Simulation summary

r2SCAN-D4/SMD//B3LYP-D4 predicts that the breaking of the silicon-silicon bond in SiH(SiH3)2-SiH3 (a molecular model of silicon) by the HF2⁻ ion in water (1 further explicit water, etchant at 1 mol/L, associative path) (remark: this method missed its lab check; with so few waters the separated reactants lie too high, so the etchant seems too reactive) has a reactant-complex free energy at 25 °C, referenced to the free reactants of 31.6 kJ/mol, a ΔG‡(TS1) vs. separated reactants (Si–F formation, 25 °C) of 68.0 kJ/mol, a free energy of intermediate 1 (adduct) at 25 °C with respect to the separated reactants of 64.6 kJ/mol, a free energy of intermediate 2, with the bond cleaved and a new group on the centre, relative to the isolated reactants at 25 °C of 103.1 kJ/mol and a relative free energy of the product complex (PC) at 25 °C, with the sum of the isolated reactants set to zero of -36.8 kJ/mol.
r2SCAN-D4/SMD//B3LYP-D4 gives the aqueous cleavage of the Si-C bond of SiF3-CH=CH2 (a cluster model of a low-k film, as made or after a plasma) by F⁻ (explicit solvation by 3 further H2O, 1 mol dm⁻³ etchant, by an associative mechanism) (remark: this method missed its lab check) a reactant-complex free energy at 25 °C, referenced to the free reactants of 28.7 kJ/mol, a free energy of intermediate 1 (adduct) at 25 °C with respect to the separated reactants of -15.4 kJ/mol, a ΔG(separated reactants → transition state 2) for forming the Si–O bond at 25 °C of 7.7 kJ/mol, a relative Gibbs energy of the adduct INT2 (25 °C, separated reactants as zero) of 2.1 kJ/mol, a TS3 Gibbs energy relative to the separated reactants at 25 °C (Si-C breaks, H transfers) of 78.2 kJ/mol and a relative free energy of the product complex (PC) at 25 °C, with the sum of the isolated reactants set to zero of -113.7 kJ/mol.
r2SCAN-D4/SMD//B3LYP-D4 predicts that NH3-assisted hydrolysis of the Si–O bond at Si(OH)2-O in ring Si(OH)2O(SiH2O)2, a cluster model of strained SiO2, in aqueous solution (explicit solvation by 3 further H2O, 1 mol dm⁻³ etchant, by an associative mechanism) (remark: this method missed its lab check) has a reactant-complex free energy at 25 °C, referenced to the free reactants of 6.8 kJ/mol, a Gibbs free energy difference ΔG at 25 °C of transition state 1 (Si-O formation accompanied by H transfer) with respect to the sum of the isolated reactants of 41.5 kJ/mol, a relative Gibbs energy of the intermediate adduct (25 °C, separated reactants taken as zero) of 26.6 kJ/mol, a ΔG‡(TS2) with respect to the separated reactants for Si–O bond scission at 25 °C of 40.9 kJ/mol and a relative free energy of the product complex (PC) at 25 °C, with the sum of the isolated reactants set to zero of -6.7 kJ/mol.
ωB97M-V/C-PCM//B3LYP-D4 gives the H3PO4-assisted Ge-Si hydrolysis step in aqueous etching of SiGe (modeled by the GeH2(OH)-SiH3 cluster) (direct reaction in 1 M etchant without forming an adduct, 3 extra explicit solvent waters) (remark: this method missed its lab check) a reactant-complex free energy at 25 °C, referenced to the free reactants of 38.6 kJ/mol, a relative free energy of the first TS at 25 °C (Ge–O formation, Ge–Si rupture and H transfer, separated reactants taken as zero) of 179.8 kJ/mol, an intermediate free energy referenced to the free reactants (bond broken, entering group bonded to the centre, 25 °C) of 183.6 kJ/mol, a TS2 free energy vs. free reactants (3 H transfers, 25 °C) of 188.3 kJ/mol and a relative free energy of the product complex (PC) at 25 °C, with the sum of the isolated reactants set to zero of 7.8 kJ/mol.